C₁₃H₉NOS in #4
functional: r2SCAN+rVV10 shifted to the HSE06 gap
refractive index at 589 nm in a direction 30° from the a axis: 1.60
refractive index n for 589 nm light polarised at 35° to the c axis: 2.21
index of refraction for b-polarized light (589 nm): 2.31

NaCe₂Ag₃S₆ in #12
functional: DFT-r2SCAN
electron mass parallel to the b-axis: 18 m_0

La₂MgNi₄As₃ in #115
functional: DFT-r2SCAN
bare Drude plasma energy: 3.29 eV
smallest principal Drude plasma energy ħω_p: 2.80 eV
lowest plasmon energy: 15.21 eV
total solar absorptance of an opaque surface: 50 %
light transmittance τ_v of a 10 nm layer: 29 %
spectral extent of optical hyperbolicity: 0.00 eV

Sc₅In₂Si₂ in #64
functional: DFT-r2SCAN
spectral extent of optical hyperbolicity: 0.00 eV
interband ε_2 averaged over 800–2500 nm: 32

fcc TbH₃
functional: DFT-r2SCAN
R(450 nm): 39 %
R(550 nm): 39 %
R(633 nm): 42 %
R(650 nm): 42 %

Sr₂MgRh₄Sn₃ in #115
functional: DFT-r2SCAN
ε_1 at 633 nm: -5.4
imaginary part of the dielectric function at 633 nm: 15

Tl3Mg2USe6 in C2/m
functional: r2SCAN+rVV10
CBM effective mass: 4.80 m_0

BaCuPd₂F₈ in #2
functional: DFT-r2SCAN
C11: 84.3 GPa
C12: 49.4 GPa
C13: 55.6 GPa
C22: 75.8 GPa
C23: 44.4 GPa
C33: 75.2 GPa